First-principles data

According to rev-vdW-DF2, the Si2H6* → 2 SiH3* step on MoSi2(112) (tetragonal, Si-terminated) at an I precoverage of 5.6 atoms per nm² (lateral cell area: 1.24 nm²) (remark: the barrier may be far too high, as the path may not begin at the reactant's lowest pose; the surface itself rearranges; the layer rearranges into a higher form than its reference, and a lower one may exist; the search may have missed a lower arrangement of the layer) has a Si–Si distance at the transition state (breaking bond) of 2.65 angstrom, a ν_imag of the transition state (magnitude, slab frozen) of 108 cm^-1, a net charge on the adsorbate at the saddle point (Bader partitioning) of 0.02 e and a ZPE correction to the forward barrier of -0.03 eV.

At the rev-vdW-DF2 level, SiH3SiHSiH2(ads) → SiH3SiH(ads) + SiH2(ads) on mixed-terminated (Co/Si) CoSi2(110) (remark: the saddle has no imaginary mode on a rigid slab; the barrier may be too low, as DFT didn't follow the whole path) shows a Si–Si distance at the transition state (breaking bond) of 3.27 angstrom, a net charge on the adsorbate at the saddle point (Bader partitioning) of 0.27 e and a ZPE correction to the forward barrier of 0.00 eV.